formula	symmetry	case	functional	result
MgCdZn3O5	Cm	neutral Cd antisite on the Zn site (site 3 of 3), 30-atom supercell	RS-DDH	calculated largest energy gap near the Fermi level 2.418 eV; calculated energy gap between occupied and unoccupied states 2.418 eV
Na2NiO2	Cmc21	Cr substitutional on Ni, 1 out of 6	r2SCANh	calculated largest energy gap near the Fermi level 2.231 eV; calculated energy gap between occupied and unoccupied states 2.231 eV; net μ_spin per cell 4 μB; maximum local spin moment 3.555 μB
MgO8Cl2	P21/c	-	DFT-HSE06	calculated largest energy gap near the Fermi level 7.952 eV; calculated energy gap between occupied and unoccupied states 7.952 eV
GaBAs2	I-42d	-	DFT (LDA)	calculated largest energy gap near the Fermi level 0.812 eV; calculated energy gap between occupied and unoccupied states 0.812 eV